Computed values

## HfSi [Pnma], Si excess of 0.2 at.%
r2SCAN + transition-state theory with r2SCAN vibrations results
remark: this method missed its lab check on diffusion in compounds; a lower path may exist
Arrhenius activation energy of the b-axis net-transport diffusion coefficient (not the tracer one) of Hf at 300 °C: 3.13 eV
log10 of the mass-transport (non-tracer) diffusion coefficient of Hf along the b axis in cm²/s at 100 °C: -47.8
log10 of the mass-transport (non-tracer) diffusion coefficient of Hf along the b axis in cm²/s at 300 °C: -33.0
log10 of the mass-transport (non-tracer) diffusion coefficient of Hf along the b axis in cm²/s at 400 °C: -28.9
pre-exponential factor of the net-transport (non-tracer) diffusion coefficient of Hf along the b axis: 3e-06 cm²/s
ΔV* for Hf diffusion ∥ b (net transport, not tracer): 1.15 atomic volumes